Computed values

Within r2SCAN+rVV10, the reaction Si-O + H2O → Si-OH + H-O of one molecule with one Si-O bond in vitreous Al2SiO5 (at one 1.57 Å bond picked for a low transition state, with the attacked Si bonded to 4 O, and the leaving O to 1 Si and 1 Al at an angle of 147° to the bond) (remark: a learned potential made the glass; other bonds change too; the attacked bond doesn't fully break) is found to have a ZPE correction to the barrier measured from the separated reactants (free gas and empty glass) of 0.10 eV and a zero-point energy correction to the reaction energy (relative to the free gas and the empty glass) of 0.11 eV.